{"compound": "Al3Sc", "space_group": "Pm-3m", "system": "Co substituting for Sc at the (111) superlattice intrinsic stacking fault (SISF), fault vector 1/3[-1-12]", "method": "RPBE on r2SCAN geometries", "remark": "not checked against measurements; the reference site may not be converged; the guest's magnetic state differs between sites; a lower structure may be missing; this method finds another magnetic state", "E_seg at the site nearest the fault plane, negative for binding [eV]": -0.337}
{"compound": "rutile SnO2", "system": "nitrogen dopant on an oxygen site (N_O), charge +1, spin 1, about Cs symmetry, nucleus: Sn with 6 O at 2.06 to 2.08 Å, 3.6 Å from the atom with the most spin", "method": "r2SCAN on HSE06 geometries", "remark": "this charge is never the stable one; the isotropic part lacks core polarization", "¹¹⁹Sn isotropic hyperfine parameter [MHz]": 37.1, "anisotropic ¹¹⁹Sn hyperfine coupling constant b (A∥ = a + 2b) [MHz]": -0.79}
{"compound": "amorphous In-Ga-Zn-O (In:Ga:Zn = 1:1:4)", "system": "Ga atom (bonded to 4 O; 3.44 Å from the defect) at an O vacancy (charge +2; the missing O was bonded to 1 In and 3 Zn; nearest metals Zn at 2.0 Å, Zn at 2.3 Å, In at 2.4 Å, Zn at 2.6 Å and Zn at 3.3 Å)", "method": "DFT-r2SCAN", "remark": "not checked against measurements; a learned potential made the glass; without the cell's charged background, about 0.2 eV higher per unit of positive charge; with the core hole its sign may differ", "initial-state Ga 1s core-level binding energy shift relative to the Ga average in the defect-free film [eV]": 0.33, "Ga 1s binding energy shift in the initial-state approximation, relative to the same atom without the defect [eV]": 0.30}
{"compound": "4H-SiC", "system": "oxygen interstitial defect complexed with an oxygen interstitial defect (O_i–O_i), 4H polytype, charge +1, spin 1/2, about Cs symmetry, nucleus: O with 1 C at 1.39 Å and 2 Si at 1.70 to 1.71 Å, part of the defect, 1.39 Å from the atom with the most spin", "method": "DD-PBE0 on HSE06 geometries", "remark": "this charge is never the stable one", "¹⁷O hyperfine coupling (Axx + Ayy + Azz)/3 [MHz]": -15.5, "anisotropic ¹⁷O hyperfine coupling constant b (A∥ = a + 2b) [MHz]": -5.96, "¹⁷O NQCC [MHz]": 9.31, "Voronoi spin population of the atom [electrons]": 0.038}
{"compound": "α-cristobalite SiO2 cut along the (101) plane and hydroxylated to 4.9 Q³ Si–OH groups per nm²", "system": "etch step (*O)SiF3 + HBr(g) → *OH + SiBrF3(g) (HBr breaking the last Si-O back bond; once the site has reacted with 2 HF), lateral cell size: 1.63 nm²", "method": "RPBE//r2SCAN+rVV10", "remark": "not checked against measurements", "reaction energy ΔEr (free reactants → free products) [eV]": 0.03, "relative energy of the adsorbed product state (separated reactants = 0) [eV]": 0.20, "desorption energy of the gas-phase product [eV]": -0.17}
{"compound": "a free-standing (101) film of 8 cation layers cut from polar orthorhombic (Pca21) Hf0.5Zr0.5O2", "system": "polar axis c, Hf and Zr in alternate planes, bare", "method": "r2SCAN+rVV10", "remark": "the same calculation in HSE06 missed its lab check; the k-mesh can miss a band edge", "IP (bulk VBM, P⁺ surface) [eV]": 5.60, "ionization energy (IE) from the bulk VBM at the face with negative polarization charge [eV]": 7.72}
{"compound": "bare W(110)", "system": "reaction Hf(NMe2)4 → Hf(NMe2)3* + NMe2* (Hf(NMe2)4 = tetrakis(dimethylamido)hafnium) at a full inhibitor layer of methanethiol (bound by MeSH → CH3S* + ½ H2; 8.1 per nm²), less one molecule per cell,, 1.48 nm² cell", "method": "optB88-vdW//r2SCAN+rVV10", "remark": "not checked against measurements; the inhibitors move aside, over an unknown barrier; the reference layer relaxed to a lower form", "reaction energy before product desorption, relative to the separated reactants [eV]": 2.24}
{"compound": "a Si dangling bond (backed by three Si) near the interface of HfO2/nitrided SiO2 on Si(001)", "system": "1.1 Å into the Si from interface 1, the upper (001) face of Si against SiO2", "method": "DFT-HSE06", "remark": "one site in one model; this method failed its lab check; includes rebonding", "vertical trap level ET − EV(Si) for charge 0 → -1 [eV]": 1.28, "ionic relaxation energy in charge state -1 after a vertical transition from charge state 0 [eV]": 0.56, "total mass-weighted displacement, 0/-1 [amu^½ Å]": 10.8}
{"compound": "Hf in place of Al at the 180° domain wall on (10-10) in wurtzite AlN", "system": "the zigzag inversion boundary IDB*, charge +1, one defect per 185 Å² of wall", "method": "PBEsol on r2SCAN+rVV10 geometries", "remark": "not checked against measurements; uncorrected for its images' field, which can attract the wall", "binding energy of the defect to the domain wall, positive for attraction [eV]": 0.031, "magnitude of the defect energy difference between the two domains [eV]": 0.000}
{"compound": "melt-quenched amorphous InGaZnO4 (quench rate 270 K/ps)", "system": "O atom (bonded to 2 In and 2 Zn; 3.94 Å from the defect) at interstitial H (charge +1; as a hydroxyl; nearest metals Zn at 2.3 Å, In at 2.6 Å, Ga at 2.6 Å, Zn at 2.7 Å and In at 3.0 Å)", "method": "DFT-r2SCAN", "remark": "such values missed their lab check; a learned potential made the glass", "C_Q(¹⁷O) [MHz]": -1.58, "electric field gradient asymmetry parameter": 0.74}
{"compound": "gas-phase reaction Hf(CH3O)3Cp + Si(OH)2(OSiH3)2 → Hf(OSi(OH)(OSiH3)2)(CH3O)2Cp + CH3OH", "system": "second reactant: a molecular model of a geminal silanol; surface modeled: silica", "method": "r2SCAN-D4//ωB97X-D3(BJ)", "remark": "not checked against measurements; the saddle lies below the separated products", "activation enthalpy ΔH‡ at 298 K for the singlet pathway from isolated reactants [kJ/mol]": -52.1}
{"compound": "m-HfO2 (010) slab in vacuum (P21/c, 6 cation layers)", "system": "substitutional NH on O sites, 2 per side per 26 Å² cell", "method": "HSE06 on r2SCAN+rVV10 geometries", "remark": "not checked against measurements; sensitive to the arrangement of H; the k-mesh can miss a band edge", "ionisation potential averaged over the two faces [eV]": 6.41, "depth of the conduction band minimum below the vacuum level, averaged over both faces [eV]": 1.16, "calculated VBM–CBM gap (counting any surface states) [eV]": 5.2}
{"compound": "clean C54-TiSi2(001)", "system": "reaction C3H9Si* + H2 → C3H10Si + H* at a full inhibitor layer of (dimethylamino)trimethylsilane (bound by SiMe3(NMe2) → SiC3H9* + C2H6N*; 1.3 per nm²), 1.57 nm² periodic slab model", "method": "optB88-vdW//r2SCAN+rVV10", "remark": "r2SCAN+rVV10 missed its lab check on layers' densities and losses; a higher saddle may lie on the way; the slab has a lower form", "energy of the transition state with respect to the separated reactants [eV]": 0.33}
{"compound": "w-ZnO with 4.17% Sc and 2.08% compensating vacancies on the cation sublattice", "system": "zero stress, one Zn45Sc2O48 special quasirandom structure (SQS), single-domain", "method": "DFT (LDA)", "remark": "the same calculation in r2SCAN+rVV10 missed its lab check; functionals disagree widely", "piezoelectric charge constant d33 [pm/V]": 39.6, "d33,f (clamped film, along c) [pm/V]": 20.03}
{"compound": "gas-phase dissociative electron attachment e⁻ + TiMeF3 → TiMeF2 + F⁻", "method": "r2SCAN-D4//ωB97X-D3(BJ)", "remark": "not checked against measurements", "thermochemical reaction threshold ΔE(0 K) [eV]": 3.00}
{"compound": "Rh(CH2CHCH2)3* → Rh(CH2CHCH2)2* + CH2CHCH2* on Rh(111)", "method": "harmonic transition-state theory on rev-vdW-DF2", "remark": "this method missed its lab check on barriers; it probably has a faster way to split; the saddle is mainly another motion than the bond's breaking", "log10 of the rate constant of the forward reaction in s⁻¹ at 200 °C": 8.5, "log10 of the rate constant of the forward reaction in s⁻¹ at 300 °C": 9.2, "log10 of the rate constant of the forward reaction in s⁻¹ at 400 °C": 9.8, "log10 of the reverse rate constant in s⁻¹ at 300 °C, per site at unit coverages": -13.4, "log10 of the fraction of gas-phase collisions with the surface that lead to reaction at 300 °C": 0.0}
{"compound": "the Σ29 (520)[001] symmetric tilt grain boundary in fcc Cu", "method": "DFT-PBEsol", "remark": "the same calculation in r2SCAN missed its lab check", "grain-boundary energy, γGB [J m-2]": 1.105}
{"compound": "rutile-based superlattice of TiO2 and SiO2 layered parallel to the (100) plane", "system": "1 and 1 cation planes in turn, stress-free, space group Cmmm, the ideal rutile cell's axes", "method": "PBEsol on r2SCAN+rVV10 geometries", "remark": "not checked against measurements", "a-axis Born effective charge averaged over the O atoms [e]": -2.40, "average Born dynamical charge of O along b [e]": -2.40, "average c-axis Born charge of oxygen [e]": -2.94}
{"compound": "gaseous NbO(OH)3", "system": "name: trihydroxooxoniobium", "method": "r2SCAN-D4//ωB97X-D3(BJ)", "remark": "not checked against measurements", "first vertical ionization energy [eV]": 11.00, "adiabatic IP [eV]": 10.16, "electron affinity E(optimized neutral) − E(optimized anion) [eV]": 0.12, "anion VDE [eV]": 1.17}
{"compound": "AuAl2", "space_group": "Fm-3m", "system": "cleavage on the (100) plane, fluorite-type structure", "method": "DFT-r2SCAN", "remark": "this method missed its lab check; leaves out plastic flow and lattice trapping", "ideally brittle (Griffith) mode I toughness, minimised over crack front orientation [MPa m^0.5]": 0.61, "Griffith fracture toughness K_Ic (max. over crack front orientations) [MPa m^0.5]": 0.63}
{"compound": "SiH3CH3 on Si-terminated NiSi2(111)", "method": "optB88-vdW//rev-vdW-DF2", "remark": "the same calculation in rev-vdW-DF2 missed its lab check on binding energies", "ΔG_ads (harmonic approximation, 200 °C, 10 Pa) [eV]": 0.71, "ΔG_ads (harmonic approximation, 300 °C, 10 Pa) [eV]": 0.91, "ΔG_ads (harmonic approximation, 400 °C, 10 Pa) [eV]": 1.11}
{"compound": "gaseous InBr3(py)⁺", "system": "doublet, cation of: tribromo(pyridine)indium", "method": "ωB97X-D3(BJ)", "maximum Hirshfeld atomic spin population for Br": 0.50, "Hirshfeld spin population on the pyridine ligand": 0.00}
{"compound": "the reaction SiCl3* → SiCl2* + Cl* on Si-terminated IrSi(011) (axes b < a < c)", "method": "harmonic transition-state theory on optB88-vdW//rev-vdW-DF2", "remark": "the same calculation in rev-vdW-DF2 missed its lab check on barriers", "log10 of the rate constant of the forward reaction in s⁻¹ at 200 °C": 12.5, "log10 of the rate constant of the forward reaction in s⁻¹ at 300 °C": 12.5, "log10 of the rate constant of the forward reaction in s⁻¹ at 400 °C": 12.5, "log10 of the reverse rate constant in s⁻¹ at 300 °C, per site at unit coverages": 6.6}
{"compound": "isolated system of one neutral manganese atom and one neutral cadmium atom", "system": "lowest electronic state found, relative to the separated-atom limit", "method": "scalar-relativistic r2SCAN", "remark": "not checked against measurements", "V(r = 2.2 Å) [eV]": 1.238, "V(r = 2.4 Å) [eV]": 0.555, "V(r = 2.6 Å) [eV]": 0.153, "V(r = 2.8 Å) [eV]": -0.039, "V(r = 3 Å) [eV]": -0.121}